Simulation summary

Ti3GeN (space group Pm-3m)
functional: DFT-r2SCAN
site magnetic moment (max.): 0.56 Bohr magnetons
net magnetization: 0.48 T
absolute value of the spin polarization at EF: 38 %
lowest energy among non-FM spin configurations, referenced to FM: 21 meV per magnetic atom